Simulation summary

CuRh2Mg [C2/m]
functional: r2SCAN
N_4d(EF) of Rh in states/(eV·Rh atom): 1.05
N_3d(EF) of Cu in states/(eV·Cu atom): 0.23

Ca2InAlO5 [Cmc21]
functional: HSE06
calculated minimum direct band gap: 4.79 eV
calculated electronic band gap Eg with SOC included: 4.68 eV